formula; space group; system; functional; V/N [A^3/atom]
trigonal LaCu2InO4; #164; (0001) biaxial strain, ε = -1.5%; DFT-PBEsol; 15.6